DFT results

SiCl3CH3 adsorbed on Si/Ti-terminated Ti5Si3(0001) / rev-vdW-DF2 (remark: the program warned about an electronic state) / shortest bond from adsorbate Cl to surface Ti 2.70 Å / C-H bond length within the adsorbate 1.10 Å / C-Si bond length within the adsorbate 1.85 Å / Si-Cl bond length within the adsorbate 2.07 Å